| formula | case | functional | remark | segregation energy relative to the most stable site in bulk Ru (negative = favourable) [eV] |
|---|---|---|---|---|
| Si diffusion along the (21-31) twin boundary in hcp Ru | - | DFT-r2SCAN | this method missed its lab check | -1.13 |
| C diffusion along the coincidence interface between Ru (0001) and the N-terminated (111) face of TiN | coincidence-site match of 16:13 surface cells, θ = 13.9°, TiN strain 0.3%, 0.3% | RPBE | the same calculation in r2SCAN missed its lab check; an idealized interface | -0.28 |
| Zn diffusion along the coincidence interface of Ru(0001) with Si-terminated 3C-SiC(111) | matched at 4:3 surface cells, rotated by 30°, SiC strained by 1.4% and 1.4% | DFT-PBEsol | the same calculation in r2SCAN missed its lab check; an idealized interface | -0.69 |